DFT results

amorphous In-Ga-Zn oxide (In:Ga:Zn = 4:2:3), O atom (bonded to 2 In and 1 Ga; 2.96 Å from the defect) at an O vacancy holding one H (charge -1; as H on metal; the missing O was bonded to 1 In, 1 Ga and 1 Zn; nearest metals Zn at 1.8 Å, In at 1.8 Å, In at 2.8 Å, In at 2.9 Å and Ga at 3.1 Å) by DFT (r2SCAN) (remark: such values missed their lab check; a learned potential made the glass; metals trap two of the electrons, and in HSE06 such forms are almost never as stable as charge +1) → ¹⁷O quadrupolar coupling constant C_Q 5.59 MHz, ηQ 0.19